CaRh2Al2 (P4/mbm), (100) surface, 11.1 Å film by r²SCAN+rVV10 → work function Φ 4.5 eV
Ru4PdSi5 (P4/mmm), (110) surface, 8.3 Å film by LDA → work function Φ 5.2 eV